Calculated properties

compound  system  functional  r(Sc–Cl) of the scissile bond [Å]  bond order (Mayer) of the Sc–Cl bond broken on going from reactants to products  length of the Si-Si bond cleaved in the reaction [Å]  Mayer bond order of the Si-Si bond cleaved in the reaction  r_Sc–Si (bond formed during the reaction) [Å]  Mayer bond index of the Sc-Si bond that the reaction creates
reactant complex of the gas-phase silylation ScCp2Cl + Si2H6 → Sc(SiH3)Cp2 + SiH3Cl  multiplicity = 1  ωB97X-D3(BJ)  2.41  0.87  2.33  0.93  3.32  0.15